Calculated properties

Q: What does LAK on r2SCAN geometries give for an O atom (bonded to 2 In, 1 Ga and 1 Zn; 2.49 Å from the defect) at an O vacancy holding two H (charge +2; as one H on metal and a hydroxyl; the missing O was bonded to 2 In and 1 Ga; nearest metals Ga at 1.7 Å, In at 2.0 Å, In at 2.4 Å, Ga at 3.3 Å and Zn at 3.8 Å) in InGaZnO4 (amorphous, low density, 4.75 g/cm³) (remark: such values missed their lab check; a learned potential made the glass)?
A: The ¹⁷O quadrupole coupling C_Q (eQV_zz/h) is 2.98 MHz.